sapphire (Al2O3), zirconium–hydrogen defect pair (Zr(Al)–H(i)), charge -1, spin 1/2, about C1 symmetry, nucleus: O with 4 Al at 1.85 to 1.99 Å, 3.21 Å from the atom with the most spin
functional: HSE
isotropic ¹⁷O hyperfine constant A_iso: -7.14 MHz
axial component of the ¹⁷O hyperfine tensor, (A∥ − A_iso)/2: -0.92 MHz
nuclear quadrupole coupling constant of ¹⁷O: 2.35 MHz
electric field gradient asymmetry parameter: 0.41
∫(ρ↑ − ρ↓) dV over the atom's Voronoi cell: 0.013 electrons
site-projected net spin of s character (PAW sphere): 0.001 electrons

orthorhombic hafnium oxide HfO2 in Pca21, orthorhombic, strontium–strontium defect pair (SrHf–SrHf), charge 0, spin 1, about C1 symmetry, nucleus: O with 1 O at 1.46 Å, 2 Hf at 2.09 to 2.56 Å and 2 Sr at 2.39 to 2.48 Å, part of the defect, 3.35 Å from the atom with the most spin
functional: HSE
remark: the electron may be partly the host's own
isotropic ¹⁷O hyperfine constant A_iso: 0.27 MHz
axial component of the ¹⁷O hyperfine tensor, (A∥ − A_iso)/2: -0.33 MHz
nuclear quadrupole coupling constant of ¹⁷O: -19.1 MHz
electric field gradient asymmetry parameter: 0.27
∫(ρ↑ − ρ↓) dV over the atom's Voronoi cell: 0.001 electrons
p-orbital spin population in the atom's PAW sphere: 0.002 electrons